Calculated properties

wurtzite zinc oxide (space group P6_3mc, No. 186), Li–Ag complex (LiZn–AgZn), in its lowest form at each charge by HSE06 hybrid DFT (remark: not checked against measurements) => relaxation volume of the defect with charge -1, electron chemical potential at the VBM 2.7 Å³, relaxation volume in charge state -1 with the Fermi level at the conduction band minimum 0.2 Å³, dΔE_f/dε for (001) in-plane biaxial strain (positive in tension), q = -1, εF = 0 at the VBM -6 meV/%, dE_f/dε for uniaxial stress ∥ [100] (ε > 0 in tension, q = -1, EF = E_VBM, min. over orientations) -5 meV/%, max ∂E_form/∂ε for [100] uniaxial stress, tension positive, maximum taken over orientations, charge state q = -1, εF = VBM 0 meV/%
OH-terminated α-cristobalite SiO2(101) with 4.9 single Si-OH groups per nm², band of the O-H stretch of weakly hydrogen-bonded OH bonded to Si (one mode per cell) at the reacting site after the step O-H* + Hf(MeCp)2Me(OMe) → O-Hf(MeCp)2Me* + MeOH, 1.6 nm² cell by r²SCAN+rVV10 (remark: such values missed their lab check in r2SCAN+rVV10; the product may have lower forms) => harmonic vibrational frequency 3739 1/cm, harmonic band position after H → D exchange 2723 1/cm
reaction CH3* → CH2* + H* on Al-terminated γ-TiAl(110) precovered with 10.2 CH3 per nm², 1.37 nm² cell by harmonic transition-state theory on rev-vdW-DF2 (remark: this method missed its lab check on clean surfaces' barriers; the surface itself rearranges; the layer rearranges into a lower form than its reference; the layer has a lower arrangement that the search missed; counts from the reactant's rearranged layer; the top may be too high, as its layer is in a higher form than the reactant's; may include a further rebuilding of the surface) => decadic logarithm of the forward rate coefficient in s⁻¹ at 200 °C 9.5, decadic logarithm of the forward rate coefficient in s⁻¹ at 300 °C 10.1, decadic logarithm of the forward rate coefficient in s⁻¹ at 400 °C 10.5, log₁₀(k_−1/s⁻¹), reverse step, per site with θ = 1 for each reacting adsorbate, T = 300 °C 0.0
amorphous In-Zn oxide (In:Zn = 1:2), O atom (bonded to 1 In and 4 Zn; to 1 In and 3 Zn without the defect; 2.58 Å from the defect) at interstitial H (charge -1; as H on metal; nearest metals Zn at 1.6 Å, In at 1.8 Å, Zn at 2.4 Å, Zn at 2.9 Å and Zn at 3.1 Å) by HSE06 on r²SCAN geometries (remark: such values missed their lab check; a learned potential made the glass; usually not the lowest form at this charge) => ¹⁷O quadrupole coupling constant (C_Q) -1.35 MHz
α-AlF3(01-12) with one added AlF3 unit, ligand transfer F* + AlCl(CH3)2 → Cl* + AlF(CH3)2, which hands Cl to the added Al atom (originally bonded to 5 F; already with 1 Cl in place of as many F), 1.92 nm² cell by r²SCAN+rVV10 (remark: this method missed its lab check on barriers; a higher saddle may lie on the way; a lower path may exist; the saddle covers only part of the step) => intrinsic barrier from the adsorbed state 2.72 eV, transition-state energy vs. reactants at infinite separation 0.50 eV, reverse reaction barrier with the products still adsorbed 3.00 eV, overall activation energy with desorption included, taken as the largest climb from any state to a later one 2.82 eV
solid Gd(hmds)(C10H9)2 (C10H9 has SMILES Cc1cc2cccc[c-]2c1), molecular crystal, space group P21/c, 4 formula units per primitive cell by rev-vdW-DF2 => average Gd–N bond length 2.244 Å, average Gd–C bond length 2.701 Å, minimum intermolecular H–H distance 2.04 Å, smallest intermolecular C–H separation 2.78 Å, minimum intermolecular C–C distance 3.44 Å
clean InP(110), reaction Bi(CH3)3(g) → Bi(CH3)2* + CH3* (dissociative adsorption; Bi(CH3)2 goes to the P atom and CH3 to the In atom) at two bonded surface atoms (bare In and bare P), 1.47 nm² cell by rev-vdW-DF2//r²SCAN+rVV10 (remark: r2SCAN+rVV10 missed its lab check on barriers) => barrier height ΔE‡ referenced to the adsorbed reactant state 1.25 eV, relative energy of the TS (separated reactants = 0) 0.47 eV, Ea (reverse) 1.77 eV
amorphous In-Ga oxide (In:Ga = 1:2), Ga atom (neighbours O at 1.79, 1.82 and 1.84 Å; H at 1.63 Å; nearest metal In at 3.06 Å; 1.63 Å from the defect) at interstitial H (charge -1; as H on metal; nearest metals Ga at 1.6 Å, In at 1.9 Å, Ga at 2.9 Å, Ga at 3.3 Å and In at 3.6 Å) by LAK ΔSCF on r²SCAN geometries (remark: not checked against measurements; a learned potential made the glass; usually not the lowest form at this charge; without the cell's charged background, about 0.2 eV higher per unit of positive charge) => gallium 2p core-level binding energy minus its mean value in the film without defects -0.59 eV
amorphous In-Ga-Zn oxide (In:Ga:Zn = 1:4:1), O atom (bonded to 1 In, 1 Ga and 1 Zn; 2.65 Å from the defect) at an O vacancy holding two H (charge 0; as two H on metals; the missing O was bonded to 1 In, 1 Ga and 1 Zn; nearest metals Zn at 2.1 Å, Ga at 2.2 Å, In at 2.6 Å, Ga at 2.8 Å and Zn at 3.1 Å) by LAK on r²SCAN geometries (remark: such values missed their lab check; a learned potential made the glass) => ¹⁷O quadrupole coupling constant (C_Q) 4.34 MHz
abstraction reaction (EtCp)Ir(CO)2 + OH -> Ir(cyclo[C(CH2CH2)CHCHCHCH])(CO)2 + H2O (gas phase) by PW6B95-D3(BJ)//ωB97X-D3(BJ) (remark: the same calculation in ωB97M-V missed its lab check on activation energies) => ΔH‡(298 K) relative to separated reactants on the doublet surface -15.8 kJ mol⁻¹
interstitial oxygen just below the rhodium (111) surface, the most weakly bound atom of an adsorbed layer of 14.2 O atoms/nm² (8 per cell), with the others left on the surface, most stable site 2.15 to 4.3 Å deep by r²SCAN+rVV10 on rescaled rev-vdW-DF2 geometries (remark: the same calculation in rev-vdW-DF2 missed its lab check on pure metals; the slab may have a lower magnetic state) => ΔE vs. O(ads) 1.84 eV
NH2 adsorbed on Mo(321) precovered with 10.8 F per nm², 1.11 nm² cell by rev-vdW-DF2 => total net Bader charge summed over the adsorbate atoms -0.36 e, ΔΦ_ads -0.29 eV, highest harmonic wavenumber of the adsorbate 3432 1/cm
sapphire (alumina), Ni in an interstitial position (Ni_i), charge +3, spin 1/2, about Ci symmetry, nucleus: O with 1 Ni at 1.85 Å and 4 Al at 1.92 to 2.20 Å, 1.85 Å from the atom with the most spin, mean of 2 alike by DD-PBE0 on HSE06 geometries => ¹⁷O Fermi contact term -10.2 MHz, uniaxial hyperfine constant b of the oxygen-17 nucleus (A∥ = a + 2b) -0.39 MHz, nuclear quadrupole coupling constant of ¹⁷O -4.78 MHz, Voronoi atomic spin population ρ -0.013 electrons
NbCl5(ads) → NbCl4(ads) + Cl(ads) on NbSi2(10-12) (Si termination, H precoverage 9.8 nm⁻²), 1.53 nm² cell by RPBE//rev-vdW-DF2 (remark: the surface itself rearranges; the layer rearranges into a higher form than its reference, and a lower one may exist) => ETS relative to the gas-phase reactant 0.78 eV, transition-state energy relative to that on the clean surface, both referenced to the gas phase 1.31 eV
cluster of 3 Ti atoms on Pt(111), lowest form found, unreacted with the surface by DFT (PBEsol) (remark: the same calculation in r2SCAN+rVV10 missed its lab check; rests on an intact structure that is metastable against reacting with the surface) => binding energy per atom relative to isolated adatoms (positive = bound) -0.63 eV, E_form per atom (vs. bulk metal) -0.91 eV, average energy per atom needed to remove all atoms of the cluster from the surface to vacuum as free atoms 6.73 eV
reaction of F⁻ with the SiGe oxide cluster model Ge(OH)F2-OSiH3 that breaks the Ge–O bond in aqueous solution, 3 further explicit waters, etchant at 1 mol/L, associative path by ωB97M-V/SMD//B3LYP-D4 (remark: this method missed its lab check) => ΔG‡ component at 25 °C from the electronic energy in vacuum 142.5 kJ mol⁻¹, continuum solvation correction ΔΔG_solv to the free-energy barrier at 25 °C -109.8 kJ mol⁻¹, contribution of the zero-point energy change to the free energy of activation at 25 °C -6.3 kJ mol⁻¹, thermal enthalpy contribution to the Gibbs free energy of activation at 25 °C -2.2 kJ mol⁻¹, entropy correction (-TΔS) to the Gibbs activation energy at 25 °C 7.4 kJ mol⁻¹